Calculations on La2CrO2I4 (P-1) with r2SCAN+U yield an average volume per atom of 35 A^3/atom.

With r²SCAN, we obtain for La2MgAl3 (P63/mmc) an average volume per atom of 24 A^3/atom.

Calculations on ScPd3Zn2 (Cmmm) with r²SCAN yield a net magnetic moment μ of 0.0 μB/atom.

With r2SCAN+D4, we obtain for C₃H₃S₂I (P-1) an energy relative to competing phases of 162 meV per atom.

With r²SCAN, we obtain for ZnPt₂RhO₆ (Cmmm) an enthalpy of formation of -0.9 eV/atom.

Calculations on NaLa(CO₃)₂ (Pmc2₁) with r2SCAN, on the structure from HSE06 yield an ion-clamped dielectric constant from the r2SCAN meta-GGA of 2.89.

With r²SCAN, we obtain for ReRuP (P-62m) a shear modulus G of 134 GPa and a modulus of elasticity of 349 GPa.

With r²SCAN, we obtain for CoGa₂Se₄ (I-4) a largest local moment of 2.36 μ_B, a saturation magnetisation μ_0M_s of 0.00 T and a min(E_non-FM) − E_FM of -14 meV per magnetic atom.